DFT results

## Al(CH3)3 adsorbed on Rh(111) precovered with 7.0 CH3 per nm², 1.01 nm² cell
rev-vdW-DF2 results
length of the longest Al-C bond within the adsorbed species: 1.98 Å